DFT results

| Formula | Case | Functional | Remark | Result |
|---|---|---|---|---|
| one S atom on free-standing monolayer 1H-MoS2 with two S vacancies, one in each face and as close as they can be | atom at the site where it lands | r²SCAN+rVV10 | - | ω_max of the guest (harmonic, fixed sheet) 372 1/cm; harmonic frequency of the adsorbate's 2nd highest mode (frozen substrate) 335 1/cm; wavenumber of the guest's 3rd highest vibration in the harmonic approximation (sheet immobilized) 331 1/cm |
| amorphous In-Zn oxide (In:Zn = 1:5) | Zn atom (bonded to 4 O; 3.06 Å from the defect) at an O vacancy (charge +2; the missing O was bonded to 4 Zn; nearest metals Zn at 2.1 Å, Zn at 2.4 Å, Zn at 2.5 Å, Zn at 3.1 Å and Zn at 3.2 Å) | r2SCAN meta-GGA | not checked against measurements; a learned potential made the glass; includes a lasting rearrangement of the glass; without the cell's charged background, about 0.2 eV higher per unit of positive charge; with the core hole its sign may differ | initial-state Zn 1s core-level binding energy shift relative to the Zn average in the defect-free film 0.42 eV; initial-state contribution to the Zn 1s binding energy shift, referenced to the same atom with no defect present 0.30 eV |